{"formula": "ordered Mg0.5Hg0.5Se", "sg": "P-4m2", "case": "S_Se, substituted fraction x = 1/16", "xc": "PET-MAD-S 1.6 (machine-learned potential)", "substitutional energy [eV]": -0.15}
{"formula": "Ge2 Si1", "sg": "C2/m", "case": "neutral V_Ge (next to 3 Ge and 1 Si), +0.5% equibiaxial strain in (001) ∥ cubic {311}, supercell size: 36 atoms, μ at the Ge-rich limit", "xc": "GGA-PBEsol", "remark": "doubtful", "formation energy E_f [eV]": 2.58}
{"formula": "C2 Hf1 Ta1 (110)", "sg": "P4/mmm", "case": "t_film = 4.5 Å", "xc": "GGA-PBE", "density of states within about 0.2 eV of the Fermi energy [states/eV per atom]": 0.266}
{"formula": "ordered Mg0.25Zn0.75S0.25Se0.25Te0.5", "sg": "Pm", "xc": "PET-OMat-S (machine-learned potential)", "cell volume per atom [Å3/atom]": 26.5}
{"formula": "ordered Ga1.5Al0.5NP (010)", "sg": "Cm", "case": "t_film = 5.3 Å", "xc": "HSE06@PBE", "electron affinity (EA) [eV]": 4.14}
{"formula": "Bi1 Cu1 O1 Te1 (100)", "sg": "P4/nmm", "case": "t_film = 4.1 Å", "xc": "r²SCAN", "electron affinity (EA) [eV]": 3.80}
{"formula": "ordered Ge0.875Si0.125", "sg": "P3m1", "case": "As_Si, substituted fraction x = 1/4", "xc": "DFT-LDA", "computed highest occupied to lowest unoccupied eigenvalue gap [eV]": 0.000}
{"formula": "Ag2 In3 (0001)", "sg": "P-3m1", "case": "t_film = 11.7 Å", "xc": "r²SCAN", "γ_surf [J/m^2]": 0.50}